Simulation summary

At the PW6B95-D3(BJ)//ωB97X-D3(BJ) level, the gas-phase abstraction Zn(C2H5)2 + OH → Zn(C2H4)(C2H5) + H2O shows a ΔH of reaction at 298 K of -104.7 kJ/mol.
At the PBE0-D3(BJ)//ωB97X-D3(BJ) level, vapor-phase SiCl2 insertion into a bond of InCl3 producing In(SiCl3)Cl2 shows a ΔH of reaction at 298 K of -178.1 kJ/mol.
According to ωB97M(2)//PBE0-D3(BJ), the gas-phase reaction SiH2Cl2 + H2O → SiH2Cl(OH) + HCl has an enthalpy change of the reaction at 298 K of -9.4 kJ/mol.
According to r²SCAN-D4//ωB97X-D3(BJ), the gas-phase abstraction Ru(PhEt)(chd) + H → Ru(cyclo[CH2CHCHCHCHCH])(PhEt) + H2 (PhEt: ethylbenzene, chd: 1,3-cyclohexadiene) (remark: the same calculation in ωB97M-V missed its lab check on transition metals' reaction enthalpies) has a ΔH of reaction at 298 K of -84.3 kJ/mol.
At the CCSD(T)//PBE0-D3(BJ) level, the gas-phase reaction Zn(OiPr)2 → ZnH(OiPr) + Me2CO (remark: not checked against measurements) shows an enthalpy change of the reaction at 298 K of 81.3 kJ/mol.
According to PW6B95-D3(BJ)//ωB97X-D3(BJ), the gas-phase oxygen transfer Ir(C2H4)Cp + N2O → IrO(C2H4)Cp + N2 (remark: the same calculation in ωB97M-V missed its lab check on transition metals' reaction enthalpies) has a ΔH of reaction at 298 K of -190.8 kJ/mol.
According to CCSD(T)//PBE0-D3(BJ), the gas-phase reaction cyclo[C(CH(CH3)2)CH2CH2CH(CH3)CH2CH] → cyclo[C(CHCH3)CH2CH2CH(CH3)CH2CH] + CH3 has a molar reaction enthalpy at 298 K of 312.5 kJ/mol.
According to CCSD(T)//ωB97X-D3(BJ), the gas-phase oxidative addition Ru(CH3)Cp(CO) + HCl → RuH(CH3)CpCl(CO) (remark: the same calculation in ωB97M-V missed its lab check on transition metals' reaction enthalpies; a species has a lower, rearranged form) has a ΔH of reaction at 298 K of -101.5 kJ/mol.
According to r²SCAN-D4//PBE0-D3(BJ), the gas-phase reaction BeEt2 → BeHEt + C2H4 (remark: not checked against measurements) has an enthalpy change of the reaction at 298 K of 131.4 kJ/mol.
At the ωB97M-V//PBE0-D3(BJ) level, the gas-phase reaction SbH2(iPr) → SbH3 + propene (remark: not checked against measurements) shows an enthalpy change of the reaction at 298 K of 87.9 kJ/mol, a ΔG_rxn at 298 K and 1 bar of 44 kJ/mol, a ΔG_rxn at 500 K and 1 bar of 13 kJ/mol and a ΔG_rxn at 700 K and 1 bar of -16 kJ/mol.
According to ωB97M(2)//PBE0-D3(BJ), the gas-phase reaction SiHCl3 + NH3 → SiCl3(NH2) + H2 has an enthalpy change of the reaction at 298 K of -58.8 kJ/mol.
At the r²SCAN-D4//PBE0-D3(BJ) level, the gas-phase reaction TiH(OEt)3 → Ti(OEt)2 + EtOH (remark: not checked against measurements) shows an enthalpy change of the reaction at 298 K of 296.9 kJ/mol.
According to CCSD(T)//PBE0-D3(BJ), the gas-phase reaction SiH3OCH3 → SiHOCH3 + H2 (remark: not checked against measurements) has a molar reaction enthalpy at 298 K of 178.6 kJ/mol.
At the PW6B95-D3(BJ)//ωB97X-D3(BJ) level, the gas-phase protolysis HfF4 + CH3OH → Hf(CH3O)F3 + HF (remark: the same calculation in ωB97M-V missed its lab check on transition metals' reaction enthalpies) shows a ΔH of reaction at 298 K of 27.4 kJ/mol.
According to CCSD(T)//PBE0-D3(BJ), the gas-phase reaction SiMe3(OtBu) → SiMe3(OH) + Me2C=CH2 (remark: not checked against measurements) has an enthalpy change of the reaction at 298 K of 55.5 kJ/mol.
According to ωB97M(2)//PBE0-D3(BJ), the gas-phase reaction SeH2 + H2O → SeH(OH) + H2 (remark: not checked against measurements) has an enthalpy change of the reaction at 298 K of 128.4 kJ/mol.
At the ωB97M(2)//PBE0-D3(BJ) level, the gas-phase reaction V(O)Et3 → V(O)HEt2 + C2H4 (remark: not checked against measurements) shows an enthalpy change of the reaction at 298 K of 106.8 kJ/mol.
According to r²SCAN-D4//PBE0-D3(BJ), the gas-phase reaction As(OMe)3 → AsH(OMe)2 + HCHO (remark: not checked against measurements) has an enthalpy change of the reaction at 298 K of 136.4 kJ/mol.
At the ωB97M-V//PBE0-D3(BJ) level, the gas-phase reaction MoO2Et2 → MoO2HEt + C2H4 (remark: not checked against measurements) shows an enthalpy change of the reaction at 298 K of 120.1 kJ/mol, a ΔG_rxn at 298 K and 1 bar of 79 kJ/mol, a ΔG_rxn at 500 K and 1 bar of 50 kJ/mol and a ΔG_rxn at 700 K and 1 bar of 21 kJ/mol.
According to r²SCAN-D4//PBE0-D3(BJ), the gas-phase reaction HfCp2Me2 + H2O → HfCp2Me(OH) + CH4 (remark: not checked against measurements) has an enthalpy change of the reaction at 298 K of -162.0 kJ/mol.
At the ωB97M(2)//PBE0-D3(BJ) level, the gas-phase reaction AlH2(iPr) → AlH3 + propene (remark: not checked against measurements) shows an enthalpy change of the reaction at 298 K of 98.7 kJ/mol.
According to PW6B95-D3(BJ)//ωB97X-D3(BJ), the gas-phase abstraction reaction of HfI4 with CH3 to give HfI3 and CH3I (remark: the same calculation in ωB97M-V missed its lab check on transition metals' reaction enthalpies; strong spin-orbit coupling is left out) has a ΔH of reaction at 298 K of 116.3 kJ/mol.
According to PBE0-D3(BJ)//ωB97X-D3(BJ), the gas-phase abstraction MoO2Br2 + H → MoO2Br + HBr (remark: the same calculation in ωB97M-V missed its lab check on transition metals' reaction enthalpies) has a ΔH of reaction at 298 K of -5.4 kJ/mol.
According to r²SCAN-D4//ωB97X-D3(BJ), the oxidative addition reaction Rh(Me-amd)(CO)(g) + NH3(g) → RhH(Me-amd)(NH2)(CO)(g) (Me-amd: N,N'-dimethylacetamidinate) (remark: the same calculation in ωB97M-V missed its lab check on transition metals' reaction enthalpies; a species has a lower, rearranged form) has a ΔH of reaction at 298 K of -60.4 kJ/mol.